{"formula": "WGeSi", "sg": "I4mm", "case": "As substituting for Si, 1 in 9", "xc": "PBEsol", "lattice constant a [Å]": 3.260, "lattice constant c [Å]": 8.047, "mean distance from the doped site to its 10 nearest neighbours [Å]": 2.691, "change in volume per atom [%]": 0.912}
{"formula": "ScSbO4", "sg": "Cmmm", "xc": "PBE", "lattice constant a [Å]": 6.667, "lattice constant b [Å]": 6.975, "lattice constant c [Å]": 3.166}
{"formula": "Zn₄HfSrSb₄", "sg": "P2/m", "case": "In on the Zn site (7-fold site), x_In = 25%", "xc": "PBEsol", "lattice constant a [Å]": 6.867, "lattice constant b [Å]": 5.037, "lattice constant c [Å]": 7.001, "mean distance from the doped site to its 7 nearest neighbours [Å]": 3.021, "change in volume per atom [%]": 4.873}
{"formula": "hawleyite (cadmium monosulfide)", "case": "Br on the S site, sublattice concentration 1/16", "xc": "PBE", "lattice constant a [Å]": 5.990, "mean distance from the doped site to its 4 nearest neighbours [Å]": 2.909, "change in volume per atom [%]": 2.673}
{"formula": "Al₄CuNi₃", "sg": "Cmmm", "xc": "PBEsol", "lattice constant a [Å]": 5.797, "lattice constant b [Å]": 11.47, "lattice constant c [Å]": 2.887, "density [g/cm³]": 6.014, "mean distance to the nearest neighbour [Å]": 2.488, "mean distance from Cu to its 14 nearest neighbours [Å]": 2.682}
{"formula": "face-centered cubic platinum", "xc": "r2SCAN", "lattice constant a [Å]": 3.940, "density [g/cm³]": 21.18, "mean distance to the nearest neighbour [Å]": 2.786, "shortest distance between two atoms [Å]": 2.786, "observed": "a = 3.923 Å (fcc, 298 K, X-ray diffraction), density 21.4 g/cm³ (at STP)"}
{"formula": "Sn₂Si₃CGe₄", "sg": "Imm2", "case": "Al on the Si site (site 3 of 3), sublattice concentration 1/9", "xc": "PBE", "lattice constant a [Å]": 3.852, "lattice constant b [Å]": 4.002, "lattice constant c [Å]": 28.67, "mean distance from the doped site to its 4 nearest neighbours [Å]": 2.453, "change in volume per atom [%]": 0.464}
{"formula": "Al₂AgNiRu", "sg": "I4mm", "case": "Pd on the Ru site, sublattice concentration 1/5", "xc": "PBE", "lattice constant a [Å]": 3.152, "lattice constant c [Å]": 14.49, "mean distance from the doped site to its 9 nearest neighbours [Å]": 2.726, "change in volume per atom [%]": 0.716}